wurtzite Al0.67Sc0.33N with Zn on 18.8% of the cation sites and compensating vacancies on 6.25% of the N sites, stress-free, one quasi-random Al23Sc16Zn9N45 cell by r2SCAN+rVV10 (remark: this method missed its lab check) → ε_∞ perpendicular to c 5.27, ε_zz^∞ (z ∥ c) 5.66
hydroxylated (-111) face of monoclinic-phase HfO2 with singly coordinated OH at 2.3 nm⁻², bridging OH at 2.3 nm⁻² and molecular H2O at 2.3 nm⁻², band of the bend of OH bonded to two Hf (mixed with the wag of OH2 bonded to Hf; bend of OH bonded to Hf; the lower in wavenumber of 2 such; 5 modes per cell), lateral cell size 1.3 nm² by rev-vdW-DF2 (remark: such values missed their lab check in r2SCAN+rVV10) → mean harmonic wavenumber weighted by IR intensity 761 cm-1
polar orthorhombic (Pca21) ZrO2 with Y on 9.38% of the cation sites and V on 9.38% of the cation sites, stress-free, one quasi-random Zr26Y3V3O64 cell, single domain, axis 1 the long one and 3 along the polarization as counted from fluorite by r2SCAN+rVV10 (remark: not checked against measurements; the polar phase is strongly distorted) → elastic tensor component C11 254 GPa, elastic tensor component C22 336 GPa, elastic tensor component C33 358 GPa, elastic tensor component C23 128 GPa, elastic tensor component C13 83 GPa, elastic tensor component C12 97 GPa
GaP, oxygen on the phosphorus site (O_P), charge state +1 by r2SCAN + T-matrix (remark: not checked against measurements; the defect's scattering is probably a little low; a weak resonance can come from the cell's size) → resonant frequency of phonon–defect scattering 1.8 THz
rock-salt ZrN [Fm-3m], Sc on Zr's site by GGA-PBEsol (remark: not checked against measurements) → ΔE^f (hydrostatic, ΔV/V_0 = -1.5%) -36 meV, ΔE^f (hydrostatic, ΔV/V_0 = +1.5%) 32 meV, formation energy shift under -2% in-plane biaxial strain on (001) -96 meV, formation energy shift under +2% in-plane biaxial strain on (001) 52 meV, ΔE^f (σ ∥ [100], ε = -1%) -19 meV, ΔE^f (σ ∥ [100], ε = +1%) 13 meV
rutile TiO2 with 2 Sc for Ti and 1 O vacancy in 8 formula units, lowest arrangement found, (110) film at -2% biaxial strain, space group Imm2, the ideal rutile cell's axes a ≤ b, single domain at 0 K and fixed strain by GGA-PBEsol (remark: the same calculation in r2SCAN+rVV10 missed its lab check; for one orientation of the dopants; undoped rutile TiO2 comes out much too soft) → Tr(ε_static)/3 28.7, out-of-plane static dielectric constant 17.8, static ε_r (E ∥ a) 26.4, static relative permittivity along the b axis 26.4, static ε_r along c 33.2
the reaction W(C2H5)Cl4* → WCl4* + C2H5* on W(110) by r2SCAN+rVV10//rev-vdW-DF2 (remark: this method puts whole depositions too far uphill) → reaction energy relative to isolated adsorbed species, without coadsorbate interactions -0.83 eV
Si(100)-(2×1), with one H on each dimer atom, band of the antisymmetric C-H stretch of CH3 bonded to O (the higher in wavenumber of 2 such; 2 modes per cell) at the reacting site after the step Si-H* + Si(nPr)(OMe)3 → Si-Si(nPr)(OMe)2* + MeOH, 1.2 nm² cell by GGA-PBEsol (remark: not checked against measurements; the product may have lower forms) → surface-normal component of the infrared intensity per cell 1.9 km/mol
amorphous SiO2 with 4.1 Si-CH3 per nm², C atom (in a molecule with no bond to the surface; bonded to 2 C and Si) of intact adsorbed SiPh(OMe)3, coverage 0.69 per nm² by r2SCAN ΔSCF on r2SCAN+rVV10 geometries (remark: its lab check passed, but had no case like this; one small patch, and a learned potential made the glass) → BE(C 1s) relative to E_vac of the surface prior to adsorption (single-line experimental calibration) 288.71 eV
the gas-phase reaction Al(CH3CH(CH2)CH3)2(Me-amd) → Al(CH3CH(CH2)CH3)(Me-amd) + CH3CH(CH2)CH3, Me-amd: N,N'-dimethylacetamidinate by r2SCAN+rVV10//PBE0-D3(BJ) (remark: not checked against measurements) → enthalpy change for the reaction at 298 K 308.9 kJ mol⁻¹
Si–N scission reaction between F⁻ and a water-solvated silicon nitride cluster (Si(OH)3-NH2), 1 M etchant, 4 more waters treated explicitly, associative channel by r2SCAN-D4/SMD//B3LYP-D4 (remark: this method missed its lab check; ωB97M-V's Si-N barriers are far below those from measured etch rates) → Gibbs free energy barrier at 25 °C (largest rise from the reactants or any preceding minimum) 36.5 kJ mol⁻¹, log10 of the Eyring rate constant per bond (s⁻¹) at 25 °C and 1 M etchant 6.4
gaseous PO(OH), name: hydroxooxophosphorus by binary-encounter-Bethe (BEB) theory on Hartree-Fock orbitals with an ωB97M-V threshold (remark: not checked against measurements) → peak total electron-impact ionisation cross-section 5.69 Å², peak position of the electron-impact ionization cross section 89 eV
Ge, zinc in an interstitial position (Zn_i), net spin moment: 0 μB for charge +2, 1 μB for charge +1 by r²SCAN (remark: one charge would lose its carrier to a band) → mass-weighted atomic displacement between the relaxed +2 and +1 charge states 0.54 amu^½ Å, maximum ionic displacement between the +2 and +1 charge states 0.01 Å
amorphous gallium zinc oxide with an atomic Ga:Zn ratio of 1:5, Zn atom (neighbours O at 1.85, 2.02 and 2.07 Å; H at 1.67 Å; nearest metal Ga at 2.75 Å; 1.67 Å from the defect) at interstitial H (charge 0; as H on metal; nearest metals Zn at 1.7 Å, Zn at 1.8 Å, Zn at 3.1 Å, Zn at 3.3 Å and Ga at 3.3 Å) by r²SCAN (remark: a learned potential made the glass; the structure isn't a minimum in HSE06; the isotropic part lacks core polarization; this form is never the stable one in HSE06) → isotropic ⁶⁷Zn hyperfine coupling constant 5.5 MHz, ⁶⁷Zn hyperfine tensor eigenvalue closest to zero 3.0 MHz, principal value of A(⁶⁷Zn) with the second-largest magnitude -4.3 MHz, largest-magnitude principal component of the zinc-67 hyperfine interaction 17.8 MHz
one K atom on a free-standing 1H-WSe2 sheet with an isolated W vacancy by RPBE on r2SCAN+rVV10 geometries (remark: the same calculation in r2SCAN+rVV10 missed its lab check) → −ΔE_ads at the most stable site, relative to the free atom 2.18 eV, penetration transition-state energy vs. free atom 0.75 eV, energy at the global minimum site vs. adatom on the pristine sheet -1.71 eV, ΔE_TS for passing through the sheet (ref. adatom on pristine sheet) 1.21 eV
SiO2 on the {0001} faces of 4H-SiC (structural model 2), Si atom (bonded to 4 C at 1.84 to 1.92 Å; 1.8 Å from the defect's centre; 1.3 Å into the 4H-SiC from the interface at the C face (000-1) of 4H-SiC) at a C dangling bond (backed by three Si) (charge 0; spin moment 1 μB; 0.9 Å into the 4H-SiC from the interface at the C face (000-1) of 4H-SiC) in a stack by r2SCAN ΔSCF on HSE06 geometries (remark: atoms' shifts narrowly missed their lab check; one small model of the interface; the mean of any spin-split line; the frozen core made Si's shifts 12% too large in test molecules) → XPS binding-energy shift of Si 2p from the same atom's defect-free value -0.03 eV